Ti4VN4 in I4/m by DFT (r2SCAN) => EFG tensor eigenvalue Vzz for Ti -1.21 ×10²¹ V/m², electric field gradient asymmetry η at the titanium nucleus 0.95, magnitude of CQ(Ti) 7.21 MHz, position of the highest-frequency peak in the titanium NQR spectrum 1.39 MHz, EFG tensor eigenvalue Vzz for V 1.47 ×10²¹ V/m², electric field gradient asymmetry η at the vanadium nucleus 0.00
K4ReO4 in C2/m by DFT (r2SCAN) => EFG tensor eigenvalue Vzz for Re 74.3 ×10²¹ V/m², electric field gradient asymmetry η at the rhenium nucleus 0.49, magnitude of CQ(Re) 3483 MHz, position of the highest-frequency peak in the rhenium NQR spectrum 1002 MHz, EFG tensor eigenvalue Vzz for O 4.78 ×10²¹ V/m², electric field gradient asymmetry η at the oxygen nucleus 0.50
Cs2AgP in Cmcm by r2SCAN+rVV10 => EFG tensor eigenvalue Vzz for Cs -7.48 ×10²¹ V/m², electric field gradient asymmetry η at the cesium nucleus 0.08, magnitude of CQ(Cs) 0.620 MHz, position of the highest-frequency peak in the cesium NQR spectrum 0.133 MHz, EFG tensor eigenvalue Vzz for Ag -23.5 ×10²¹ V/m², electric field gradient asymmetry η at the silver nucleus 0.04
SrAl2SnSi in P3m1 by DFT (r2SCAN) => EFG tensor eigenvalue Vzz for Sr -0.56 ×10²¹ V/m², electric field gradient asymmetry η at the strontium nucleus 0.00, magnitude of CQ(Sr) 4.10 MHz, position of the highest-frequency peak in the strontium NQR spectrum 0.683 MHz, EFG tensor eigenvalue Vzz for Sn 1.71 ×10²¹ V/m², electric field gradient asymmetry η at the tin nucleus 0.00
Pd5AlSi in P4/mmm by DFT (r2SCAN) => EFG tensor eigenvalue Vzz for Al -0.36 ×10²¹ V/m², electric field gradient asymmetry η at the aluminum nucleus 0.00, magnitude of CQ(Al) 1.27 MHz, position of the highest-frequency peak in the aluminum NQR spectrum 0.381 MHz, EFG tensor eigenvalue Vzz for Si -0.21 ×10²¹ V/m², electric field gradient asymmetry η at the silicon nucleus 0.00
Sr3Cu4Sn4 in I-43m by DFT (r2SCAN) => EFG tensor eigenvalue Vzz for Sr -7.10 ×10²¹ V/m², electric field gradient asymmetry η at the strontium nucleus 0.00, magnitude of CQ(Sr) 52.3 MHz, position of the highest-frequency peak in the strontium NQR spectrum 8.72 MHz, EFG tensor eigenvalue Vzz for Cu -0.09 ×10²¹ V/m², electric field gradient asymmetry η at the copper nucleus 0.00
K2RaSnTe4 in I-42m by r2SCAN+rVV10 => EFG tensor eigenvalue Vzz for K -1.72 ×10²¹ V/m², electric field gradient asymmetry η at the potassium nucleus 0.48, magnitude of CQ(K) 2.50 MHz, position of the highest-frequency peak in the potassium NQR spectrum 1.30 MHz, EFG tensor eigenvalue Vzz for Ra -18.7 ×10²¹ V/m², electric field gradient asymmetry η at the radium nucleus 0.00
Mn2PdAu9 in P4/mmm by DFT (r2SCAN) => EFG tensor eigenvalue Vzz for Mn -0.34 ×10²¹ V/m², electric field gradient asymmetry η at the manganese nucleus 0.00, magnitude of CQ(Mn) 2.68 MHz, position of the highest-frequency peak in the manganese NQR spectrum 0.804 MHz
Tl2AcPuS4 in P2/m by r2SCAN+rVV10 => EFG tensor eigenvalue Vzz for Ac 17.1 ×10²¹ V/m², electric field gradient asymmetry η at the actinium nucleus 0.48
La2PdP2 in P63/mmc by DFT (r2SCAN) => EFG tensor eigenvalue Vzz for La -1.48 ×10²¹ V/m², electric field gradient asymmetry η at the lanthanum nucleus 0.00, magnitude of CQ(La) 7.35 MHz, position of the highest-frequency peak in the lanthanum NQR spectrum 1.58 MHz
TiNiAl2 in P4/mmm by DFT (r2SCAN) => EFG tensor eigenvalue Vzz for Ti 0.62 ×10²¹ V/m², electric field gradient asymmetry η at the titanium nucleus 0.00, magnitude of CQ(Ti) 3.68 MHz, position of the highest-frequency peak in the titanium NQR spectrum 0.788 MHz, EFG tensor eigenvalue Vzz for Ni 0.32 ×10²¹ V/m², electric field gradient asymmetry η at the nickel nucleus 0.00
Na2Ag2TiS4 in I-42m by r2SCAN+rVV10 => EFG tensor eigenvalue Vzz for Ti -0.75 ×10²¹ V/m², electric field gradient asymmetry η at the titanium nucleus 0.00, magnitude of CQ(Ti) 4.50 MHz, position of the highest-frequency peak in the titanium NQR spectrum 0.964 MHz, EFG tensor eigenvalue Vzz for S 4.27 ×10²¹ V/m², electric field gradient asymmetry η at the sulfur nucleus 0.52
Cu2NiAlS4 in C2 by DFT (r2SCAN) => EFG tensor eigenvalue Vzz for Ni 5.51 ×10²¹ V/m², electric field gradient asymmetry η at the nickel nucleus 0.45, magnitude of CQ(Ni) 21.6 MHz, position of the highest-frequency peak in the nickel NQR spectrum 11.1 MHz
Mg3SnN in Pm-3m by DFT (r2SCAN) => EFG tensor eigenvalue Vzz for Mg -3.41 ×10²¹ V/m², electric field gradient asymmetry η at the magnesium nucleus 0.00, magnitude of CQ(Mg) 16.4 MHz, position of the highest-frequency peak in the magnesium NQR spectrum 4.92 MHz, EFG tensor eigenvalue Vzz for Sn 0.00 ×10²¹ V/m², EFG tensor eigenvalue Vzz for N 0.00 ×10²¹ V/m²
Ti6PtSn in Pm-3 by DFT (r2SCAN) => EFG tensor eigenvalue Vzz for Ti -3.43 ×10²¹ V/m², electric field gradient asymmetry η at the titanium nucleus 0.53, magnitude of CQ(Ti) 20.5 MHz, position of the highest-frequency peak in the titanium NQR spectrum 4.26 MHz, EFG tensor eigenvalue Vzz for Pt 0.00 ×10²¹ V/m², EFG tensor eigenvalue Vzz for Sn 0.00 ×10²¹ V/m²
Mg7Pd2Zn in P3m1 by DFT (r2SCAN) => EFG tensor eigenvalue Vzz for Zn 3.16 ×10²¹ V/m², electric field gradient asymmetry η at the zinc nucleus 0.00, magnitude of CQ(Zn) 9.32 MHz, position of the highest-frequency peak in the zinc NQR spectrum 2.79 MHz
Ca3InBi2N in Immm by r2SCAN+rVV10 => EFG tensor eigenvalue Vzz for In -9.68 ×10²¹ V/m², electric field gradient asymmetry η at the indium nucleus 0.01, magnitude of CQ(In) 181 MHz, position of the highest-frequency peak in the indium NQR spectrum 30.1 MHz, EFG tensor eigenvalue Vzz for Bi -42.4 ×10²¹ V/m², electric field gradient asymmetry η at the bismuth nucleus 0.45
ZrP2Se7 in Fddd by r2SCAN+rVV10 => EFG tensor eigenvalue Vzz for Zr -6.01 ×10²¹ V/m², electric field gradient asymmetry η at the zirconium nucleus 0.96, magnitude of CQ(Zr) 25.6 MHz, position of the highest-frequency peak in the zirconium NQR spectrum 6.81 MHz, EFG tensor eigenvalue Vzz for P 2.55 ×10²¹ V/m², electric field gradient asymmetry η at the phosphorus nucleus 0.83
Hf4ZnGa3 in Pmm2 by DFT (r2SCAN) => EFG tensor eigenvalue Vzz for Zn 2.48 ×10²¹ V/m², electric field gradient asymmetry η at the zinc nucleus 0.06, magnitude of CQ(Zn) 7.30 MHz, position of the highest-frequency peak in the zinc NQR spectrum 2.19 MHz
TiFePd4 in Cmmm by DFT (r2SCAN) => EFG tensor eigenvalue Vzz for Ti 0.18 ×10²¹ V/m², electric field gradient asymmetry η at the titanium nucleus 0.77, magnitude of CQ(Ti) 1.07 MHz, position of the highest-frequency peak in the titanium NQR spectrum 0.215 MHz, EFG tensor eigenvalue Vzz for Fe 5.68 ×10²¹ V/m², electric field gradient asymmetry η at the iron nucleus 0.08
BaCd2(PO4)2 in R-3 by DFT (r2SCAN) => EFG tensor eigenvalue Vzz for Ba 0.31 ×10²¹ V/m², electric field gradient asymmetry η at the barium nucleus 0.00, magnitude of CQ(Ba) 1.75 MHz, position of the highest-frequency peak in the barium NQR spectrum 0.874 MHz, EFG tensor eigenvalue Vzz for Cd 1.59 ×10²¹ V/m², electric field gradient asymmetry η at the cadmium nucleus 0.00
NaTl2AlBr6 in P-3m1 by r2SCAN+rVV10 => EFG tensor eigenvalue Vzz for Al -0.068 ×10²¹ V/m², electric field gradient asymmetry η at the aluminum nucleus 0.00, magnitude of CQ(Al) 0.240 MHz, position of the highest-frequency peak in the aluminum NQR spectrum 0.072 MHz, EFG tensor eigenvalue Vzz for Br 18.3 ×10²¹ V/m², electric field gradient asymmetry η at the bromine nucleus 0.28
BaSrZnN2 in I4mm by DFT (r2SCAN) => EFG tensor eigenvalue Vzz for Ba 21.3 ×10²¹ V/m², electric field gradient asymmetry η at the barium nucleus 0.00, magnitude of CQ(Ba) 122 MHz, position of the highest-frequency peak in the barium NQR spectrum 60.8 MHz, EFG tensor eigenvalue Vzz for Sr 6.27 ×10²¹ V/m², electric field gradient asymmetry η at the strontium nucleus 0.00
NaCeP2Se6 in P21/c by r2SCAN+rVV10 => EFG tensor eigenvalue Vzz for Na 0.42 ×10²¹ V/m², electric field gradient asymmetry η at the sodium nucleus 0.70, magnitude of CQ(Na) 1.05 MHz, position of the highest-frequency peak in the sodium NQR spectrum 0.567 MHz
Zr3NbPd2 in P4/mmm by DFT (r2SCAN) => EFG tensor eigenvalue Vzz for Nb 8.47 ×10²¹ V/m², electric field gradient asymmetry η at the niobium nucleus 0.00, magnitude of CQ(Nb) 65.6 MHz, position of the highest-frequency peak in the niobium NQR spectrum 10.9 MHz, EFG tensor eigenvalue Vzz for Pd -5.11 ×10²¹ V/m², electric field gradient asymmetry η at the palladium nucleus 0.00
Mg2HfO4 in Fd-3m by DFT (r2SCAN) => EFG tensor eigenvalue Vzz for Mg -0.21 ×10²¹ V/m², electric field gradient asymmetry η at the magnesium nucleus 0.00, magnitude of CQ(Mg) 0.993 MHz, position of the highest-frequency peak in the magnesium NQR spectrum 0.298 MHz, EFG tensor eigenvalue Vzz for Hf 0.00 ×10²¹ V/m², EFG tensor eigenvalue Vzz for O 0.53 ×10²¹ V/m²
Zr3O3N2 in Cmcm by DFT (r2SCAN) => EFG tensor eigenvalue Vzz for N 0.73 ×10²¹ V/m², electric field gradient asymmetry η at the nitrogen nucleus 0.75, magnitude of CQ(N) 0.359 MHz, position of the highest-frequency peak in the nitrogen NQR spectrum 0.336 MHz
Zr2PdZn in P4/mmm by DFT (r2SCAN) => EFG tensor eigenvalue Vzz for Zr -0.90 ×10²¹ V/m², electric field gradient asymmetry η at the zirconium nucleus 0.00, magnitude of CQ(Zr) 3.82 MHz, position of the highest-frequency peak in the zirconium NQR spectrum 1.15 MHz, EFG tensor eigenvalue Vzz for Pd -7.67 ×10²¹ V/m², electric field gradient asymmetry η at the palladium nucleus 0.00
SrVRuAs2 in I-4m2 by DFT (r2SCAN) => EFG tensor eigenvalue Vzz for As 5.58 ×10²¹ V/m², electric field gradient asymmetry η at the arsenic nucleus 0.56, magnitude of CQ(As) 42.0 MHz, position of the highest-frequency peak in the arsenic NQR spectrum 22.1 MHz
BaCaMnS3 in Cmcm by r2SCAN+rVV10 => EFG tensor eigenvalue Vzz for Ba -1.60 ×10²¹ V/m², electric field gradient asymmetry η at the barium nucleus 0.78, magnitude of CQ(Ba) 9.16 MHz, position of the highest-frequency peak in the barium NQR spectrum 5.02 MHz, EFG tensor eigenvalue Vzz for Ca 0.55 ×10²¹ V/m², electric field gradient asymmetry η at the calcium nucleus 0.17
SrAgF4 in C2/m by DFT (r2SCAN) => EFG tensor eigenvalue Vzz for Ag -10.8 ×10²¹ V/m², electric field gradient asymmetry η at the silver nucleus 0.46, EFG tensor eigenvalue Vzz for Sr 0.77 ×10²¹ V/m², electric field gradient asymmetry η at the strontium nucleus 0.09, magnitude of CQ(Sr) 5.71 MHz, position of the highest-frequency peak in the strontium NQR spectrum 0.951 MHz
Ba2BiUS6 in C2/m by r2SCAN+rVV10 => EFG tensor eigenvalue Vzz for Ba -6.28 ×10²¹ V/m², electric field gradient asymmetry η at the barium nucleus 0.65, magnitude of CQ(Ba) 35.8 MHz, position of the highest-frequency peak in the barium NQR spectrum 19.1 MHz, EFG tensor eigenvalue Vzz for Bi -2.25 ×10²¹ V/m², electric field gradient asymmetry η at the bismuth nucleus 0.59